{"compound": "La3MgRh8", "space_group": "No. 160", "method": "r2SCAN", "real part ε1 of the complex permittivity for 633 nm light": -7.5, "ε″(633 nm)": 23}
{"compound": "Ti5GaSb2", "space_group": "I4/mcm", "method": "r2SCAN", "real part ε1 of the complex permittivity for 633 nm light": 1.2, "ε″(633 nm)": 15}